Simulation summary

compound & space group & theory & luminous transmittance of a 10 nm thick film [%] & hyperbolic window width [eV] & mean imaginary dielectric constant ε₂ due to interband transitions at wavelengths of 800 to 2500 nm \\
\hline
TiSbS4 & C2/m & r2SCAN+rVV10 & 59 & 0.48 & 4.8 \\